DFT results

With HSEsol, we obtain for a sheet of HfZrTiSnS8 (remark: doubtful: it includes the strain energy of another functional's geometry) an energy of mixing from Hf2TiSnS8 and Zr2TiSnS8 as such sheets of -0.971 meV/atom.